First-principles data

compound & system & functional & remark & result \\
\hline
near-interface interstitial H atom in the Al$_2$O$_3$-on-Al$_{0.25}$Ga$_{0.75}$N(0001) stack & 5.0 Å into the Al0.25Ga0.75N from interface 2, the N face, (000-1), of Al0.25Ga0.75N against Al2O3, bonded to 1 N at charge +1, bonded to 2 Al + 1 Ga at charge -1 & r2SCAN meta-GGA & one site in one model; a metastable level in HSE06; the same calculation in HSE06 missed its lab check & (0/-1) charge transition level above the VBM of Al$_{0.25}$Ga$_{0.75}$N 1.40 eV \\
O vacancy near the interface of SiO$_2$ on the polar faces of Al$_{0.25}$Ga$_{0.75}$N & a-SiO$_2$, 1.4 Å from interface 1 on metal-polar Al$_{0.25}$Ga$_{0.75}$N(0001), 1 Ga + 2 Si nearest neighbours & HISS & one site in one model; a metastable level in HSE06; includes a wider rearrangement of the stack; not converged with the cell's size; the same calculation in HSE06 missed its lab check & (0/-1) charge transition level above the VBM of Al$_{0.25}$Ga$_{0.75}$N 4.29 eV \\
interstitial H near the Si$_3$N$_4$/Al$_{0.25}$Ga$_{0.75}$N interfaces on both polar faces & within amorphous Si$_3$N$_4$, 0.1 Å from interface 2, where it meets the (000$\bar{1}$) nitrogen face of Al$_{0.25}$Ga$_{0.75}$N, attached to 1 N at charge +1 versus 1 Si at charge -1 & HSE06 hybrid DFT & one site in one model; one charge is only metastable; the H stays a proton, with its electrons on the stack's own atoms; this method missed its lab check & (+1/0) charge transition level above the VBM of Al$_{0.25}$Ga$_{0.75}$N 5.13 eV; thermodynamic transition level (+1/0), energy below the conduction band edge of Al$_{0.25}$Ga$_{0.75}$N -1.40 eV; (+1/0) charge transition level above the VBM of amorphous Si$_3$N$_4$ 4.63 eV; depth of the (+1/0) defect level below the conduction band edge of amorphous Si$_3$N$_4$ -0.18 eV \\